Q: What does BEEF-vdW give for the (100) LaRh₂P₂ surface in I4/mmm, #139 (8.3 Å thick film) (remark: doubtful: it includes the strain energy of another functional's geometry)?
A: The E_surf is 1.34 J/m2.